| Crystal | Method | Energy from the start [eV] |
|---|---|---|
| Si: silicon with 4 C added, structure eb903f | PBEsol | 0.54 |
| HfO2: polar orthorhombic HfO2 with 2 La and 2 H added, and 2 Hf and 1 O removed, in charge state −2, structure 2e0e94 | PBEsol | -4.12 |